formula  system  functional  remark  result
Σ5 (430)/(100)[001] asymmetric tilt grain boundary in bcc Mo  -  GGA-PBEsol  not checked against measurements  ideal work of separation 4.84 J/m²
[1-210] symmetric tilt grain boundary with (20-21) boundary plane in hcp Hf  -  r²SCAN  not checked against measurements  ideal work of separation 3.41 J/m²
(311) twin boundary in NiSi of MnP structure type  -  RPBE  not checked against measurements; the cut leaves faces that lie above the crystal's plain ones  ideal work of separation 2.61 J/m²
fcc Au Σ99 STGB (tilt axis [1-10], boundary plane (771))  -  r²SCAN  not checked against measurements; a lower structure may exist; the work of separation may be too high; may not be converged; may depend on the cell's size  ideal work of separation 1.75 J/m²
CsCl-type RuAl Σ19 (532)[-111] symmetric tilt grain boundary  -  GGA-PBEsol  not checked against measurements; may depend on the cell's size  ideal work of separation 4.24 J/m²
Σ83 (735)[11-2] symmetric tilt grain boundary in CsCl-type RhAl  -  GGA-PBEsol  not checked against measurements  ideal work of separation 3.24 J/m²
the Σ97 (5 5 12)[1-10] symmetric tilt grain boundary in bcc W  -  RPBE  not checked against measurements  ideal work of separation 4.94 J/m²
the (11-27)[1-100] symmetric tilt grain boundary in hcp Ti  -  r²SCAN  not checked against measurements; r2SCAN puts another bulk phase lower; a lower structure may exist; the work of separation may be too high; may not be converged; the cut leaves faces that lie above the crystal's plain ones; may depend on the cell's size; the boundary is a wide layer  ideal work of separation 3.56 J/m²
Σ75 (7-51)[11-2] symmetric tilt grain boundary in fluorite NiSi2  -  GGA-PBEsol  not checked against measurements; a lower structure may exist; the cut leaves faces that lie above the crystal's plain ones; may depend on the cell's size  ideal work of separation 2.02 J/m²
θ-CuAl2/N/θ-CuAl2 stack ((110) leads, Al-terminated bottom lead, Al2-terminated top lead, 8.2 N atoms/nm²)  listed from the bottom up, close-packed rows parallel  RPBE  the same calculation in r2SCAN missed its lab check; an idealized interface; the parted faces rebuild; a lower structure may exist  work of separation W_sep at the weakest plane 1.32 J/m²
the Σ3 (22-1)/(001)[1-10] asymmetric tilt grain boundary in rock-salt TiC  -  GGA-PBEsol  not checked against measurements  ideal work of separation 3.56 J/m²
C at 7.9 atoms per nm² sandwiched by CsCl-type IrAl(110) on either side  listed from the bottom up, close-packed rows parallel  r²SCAN  this method missed its lab check; an idealized interface; the parted faces rebuild; a lower structure may exist  work of separation W_sep at the weakest plane 2.98 J/m²
the (031) twin boundary in C54 TiSi2  with a the shortest axis and c the longest  GGA-PBEsol  not checked against measurements  ideal work of separation 3.71 J/m²
the C40 NbSi2(0001) / 3.3 O atoms per nm² / C40 NbSi2(0001) junction  listed from the bottom up, close-packed rows parallel  GGA-PBEsol  the same calculation in r2SCAN missed its lab check; an idealized interface; the parted faces rebuild; a lower structure may exist  work of separation W_sep at the weakest plane 3.47 J/m²
Cl-intercalated hcp Ru(10-10) / hcp Ru(10-10) junction at 6.9 Cl atoms per nm²  listed from the bottom up, close-packed rows parallel  RPBE  the same calculation in r2SCAN missed its lab check; an idealized interface  work of separation W_sep at the weakest plane 1.00 J/m²
the (20-21)[1-210] symmetric tilt grain boundary in AlB2-type TiB2  -  GGA-PBEsol  not checked against measurements; the cut leaves faces that lie above the crystal's plain ones  ideal work of separation 6.32 J/m²
Σ7 (321)[-111] symmetric tilt grain boundary in bcc Nb  -  r²SCAN  not checked against measurements; the work of separation may be too high  ideal work of separation 3.88 J/m²
Σ9 (110) twist grain boundary in fcc Cu  -  GGA-PBEsol  not checked against measurements; the cut leaves faces that lie above the crystal's plain ones  ideal work of separation 2.99 J/m²
the (31-42) twin boundary in hcp Zr  -  r²SCAN  not checked against measurements; r2SCAN puts another bulk phase lower; may depend on the cell's size; the boundary is a wide layer  ideal work of separation 2.99 J/m²
Ir-Ir contact between fcc (111) faces with interfacial B at 12.1 at/nm²  listed from the bottom up, close-packed rows parallel, the two leads twinned  RPBE  the same calculation in r2SCAN missed its lab check; an idealized interface  work of separation W_sep at the weakest plane 3.72 J/m²
Σ9(5 5 11)/(1 1 13)[1-10] asymmetric tilt grain boundary of fcc rhodium  -  r²SCAN  not checked against measurements; may depend on the cell's size  ideal work of separation 4.22 J/m²
the coherent interface of C54 TiSi2(001) with O-terminated α-quartz SiO2(0001)  matched at 1:1 surface cells, rotated by 0.1°, SiO2 strained by -2.9% and -3.4%, with a the shortest axis and c the longest  GGA-PBEsol  the same calculation in r2SCAN missed its lab check; an idealized interface; the partner is strained, as a thick film wouldn't be; the bare oxygen-rich face may have a lower form; its electronic or magnetic state is unsure  W_sep (each side retains its interfacial atoms) 6.21 J/m²
[1-210] symmetric tilt grain boundary with (20-21) boundary plane in hcp Re  -  r²SCAN  not checked against measurements  ideal work of separation 5.87 J/m²
Σ31 (7-32)[11-2] symmetric tilt grain boundary in CsCl-type NiAl  -  RPBE  not checked against measurements; a lower structure may exist; the cut leaves faces that lie above the crystal's plain ones  ideal work of separation 2.89 J/m²